DFT results

We ran r²SCAN ΔSCF on r²SCAN+rVV10 geometries on a surface O atom (bonded to Si, and to Al of the adsorbate; 0.4 Å below the adsorbate-free surface's top heavy atom) beside the adsorbed product of the step O-AlCl2* + H2O → O-AlCl(OH)* + HCl (earlier: AlCl3 monomer binds at O-H and loses Cl as HCl) on α-cristobalite SiO2(101) surface with 4.9 single silanol groups per nm² (coverage = 0.61/nm2) (remark: its lab check passed, but had no case like this; the product may have lower forms) and found that its oxygen 1s ionisation energy referred to the adsorbate-free surface's vacuum level after calibration against a single measured line is 537.09 eV, its O 1s CLS relative to the substrate component is -0.88 eV, its O 1s BE shift from the substrate line (initial-state part only) is -0.87 eV and its final-state term of ΔEB(O 1s) relative to the substrate peak is -0.01 eV. We ran PBEsol ΔSCF on r²SCAN+rVV10 geometries on a surface O atom (bonded to 3 Al, and to Si of the adsorbate; level with the adsorbate-free surface's top heavy atom) beside reacted SiH3Cl (split into SiH3 (on O) and Cl (on Al)) on bare, unpassivated (0001) surface of the α polymorph of Al2O3 (coverage = 0.73/nm2) (remark: its lab check passed, but had no case like this; other products may be lower) and found that its oxygen 1s ionisation energy referred to the adsorbate-free surface's vacuum level after calibration against a single measured line is 537.31 eV and its O 1s CLS relative to the substrate component is 1.85 eV.